Calculated properties

* SrIBr (space group C2/m): r²SCAN+rVV10 shifted to the HSE06 gap 589 nm index of refraction with vibration direction approximately normal to (100) 1.83, RI at 589 nm (3° from the c axis) 1.86, index of refraction for b-polarized light (589 nm) 1.86